Calculated properties

Crystal, System, Functional, Remark, Result
Cl-covered Si(001)-2×1 with rebonded SB steps, "reaction SiH2(g) + Cl* → SiH2Cl* (insertion in a surface bond) at a surface Si atom that is rebonded to a step, 4.73 nm² cell", HSE06-D3(BJ)//r²SCAN+rVV10, not checked against measurements; a structure isn't fully relaxed, "adsorption energy before reaction (negative if bound) -2.00 eV; reaction energy relative to the separated reactants, product at the best site found -3.11 eV"
hydrogen-covered Si(001) with a (2×1) reconstruction, "reaction GeCl2(g) + H* → GeHCl2* (insertion in a surface bond) at a surface Ge atom next to Ge, 2.36 nm² cell", r²SCAN+rVV10, not checked against measurements, reactant adsorption energy (negative if bound) -0.66 eV; final-state energy referenced to the separated reactants -1.14 eV
hydroxylated α-Al₂O₃(0001) with 15.3 bridging OH/nm², "reaction O-H* + AlMe2Cl → O-AlMeCl* + CH4 (first ligand exchange), 1.37 nm² cell", RPBE//r²SCAN+rVV10, not checked against measurements, "adsorption energy before reaction (negative if bound) -0.66 eV; energy change on going from the separated reactants to the separated products -1.70 eV; energy change from the separated reactants to the separated products, at the energetically preferred site found -2.02 eV; pre-desorption reaction energy, from separated reactants to adsorbed products -1.61 eV; product desorption energy -0.09 eV"
α-quartz SiO2(0001) with 9.7 F per nm², "etch step (*O)SiF3 + CF2(g) → SiF3-CF2-*O (CF2 inserting into the Si-O back bond; once the site has reacted with 1 HF), 1.44 nm² cell", HSE06-D3(BJ)//r²SCAN+rVV10 with a CCSD(T) cluster correction, not checked against measurements, reactant adsorption energy (negative if bound) -0.18 eV; relative energy of the product (separated reactants = 0) -0.19 eV
otherwise H-covered 4H-SiC(000-1) with bilayer steps, "reaction H(g) + Cl* → HCl(g) (abstraction by a radical) at a surface Si atom at a step's edge, a neighbouring Si bears H, 2.62 nm² cell", r²SCAN+rVV10, not checked against measurements, "adsorption energy before reaction (negative if bound) -0.10 eV; energy change on going from the separated reactants to the separated products 0.24 eV; pre-desorption reaction energy, from separated reactants to adsorbed products 0.08 eV; product desorption energy 0.16 eV"
β-Si3N4(0001) with 6.0 NH2 and 6.0 NH per nm², "etch step (*N)2(*NH)SiF + H2O(g) → (*N)2SiF(OH)···*NH2 (H2O adding across the Si-N back bond (to *NH); biaxially strained by +4%), 1.62 nm² cell", RPBE//r²SCAN+rVV10, not checked against measurements, reactant adsorption energy (negative if bound) -0.15 eV; relative energy of the product (separated reactants = 0) 1.08 eV
Al(111) clean surface, "reaction HfCl4 → HfCl3* + Cl* (dissociative adsorption), 1.10 nm² cell", RPBE//r²SCAN+rVV10, not checked against measurements, adsorption energy before reaction (negative if bound) 0.31 eV; product energy referenced to the separated reactants 0.43 eV
adsorbate-free m-ZrO₂(1̄11), "ligand transfer O* + NbCl5 → O-NbCl4* + Cl*, which hands Cl to a top Zr atom (originally bonded to 6 O), 1.33 nm² cell", RPBE//r²SCAN+rVV10, not checked against measurements, "adsorption energy before reaction (negative if bound) -1.09 eV; energy of reaction, separated reactants to product -1.12 eV"